Crystal	Space group	Method	Electrical resistivity at 300 K [μΩ-cm]
tetragonal Na$_{4}$IrGe	I422	r2SCAN	8
Pt2Ga	Fm-3m	r2SCAN	4
tetragonal LiSc$_{2}$Cd$_{4}$Al	P4/mmm	r2SCAN	16
hexagonal ThZnSi	P6$_{3}$/mmc	PBEsol	17